DFT results

Calculations on the Pt_Si–Cᵢ center in diamond cubic Si [Fd3̄m, #227] (charge +1, spin 1/2, about Cs symmetry, nucleus: Si with 4 Si at 2.32 to 2.36 Å, 3.29 Å from the atom with the most spin, mean of 2 alike) with HSE06 (remark: the isotropic part lacks core polarization) yield a ²⁹Si HFC Axx (principal value of smallest magnitude) of -37.9 MHz, a ²⁹Si hyperfine parameter A2 (principal values ordered by magnitude) of -38.5 MHz and a largest-magnitude principal value of the ²⁹Si hyperfine tensor of -56.1 MHz.
With HSE06, we obtain for a Va_N center in Si₂N₂O [Cmc2₁, #36] (charge -2, spin 1/2, about C1 symmetry, nucleus: Si with 1 O at 1.69 Å, 2 N at 1.77 to 1.80 Å and 1 Si at 2.37 Å, 2.37 Å from the atom with the most spin) (remark: the isotropic part lacks core polarization) a ²⁹Si HFC Axx (principal value of smallest magnitude) of -55.5 MHz, a ²⁹Si hyperfine parameter A2 (principal values ordered by magnitude) of -61.7 MHz and a largest-magnitude principal value of the ²⁹Si hyperfine tensor of -98.9 MHz.
With HSE06, we obtain for O on N's site in beta-Si3N4 [P63/m] (charge -2, spin 1/2, on the N site with 3 Si at a mean 1.74 Å, about C1 symmetry, nucleus: Si with 4 N at 1.71 to 1.74 Å, 5.1 Å from the atom with the most spin) (remark: this charge is never the stable one; the isotropic part lacks core polarization) a ²⁹Si HFC Axx (principal value of smallest magnitude) of -27.7 MHz, a ²⁹Si hyperfine parameter A2 (principal values ordered by magnitude) of -27.9 MHz and a largest-magnitude principal value of the ²⁹Si hyperfine tensor of -32.4 MHz.
Calculations on B on C's site in 3C-SiC [F-43m] (3C polytype, charge 0, spin 1/2, about C1 symmetry, nucleus: Si with 3 C at 1.89 to 1.90 Å and 1 B at 1.92 Å, 1.92 Å from the atom with the most spin) with HSE06 (remark: the isotropic part lacks core polarization) yield a ²⁹Si HFC Axx (principal value of smallest magnitude) of 20.7 MHz, a ²⁹Si hyperfine parameter A2 (principal values ordered by magnitude) of 21.2 MHz and a largest-magnitude principal value of the ²⁹Si hyperfine tensor of 21.4 MHz.
Calculations on the C_Si–Oᵢ center in alpha-quartz SiO₂ [P3₂21, #154] (charge -1, spin 1/2, about C1 symmetry, nucleus: Si with 4 O at 1.58 to 1.63 Å, 3.59 Å from the atom with the most spin) with HSE06 (remark: this charge is never the stable one; the isotropic part lacks core polarization) yield a ²⁹Si HFC Axx (principal value of smallest magnitude) of 0.63 MHz, a ²⁹Si hyperfine parameter A2 (principal values ordered by magnitude) of 1.09 MHz and a largest-magnitude principal value of the ²⁹Si hyperfine tensor of 1.79 MHz.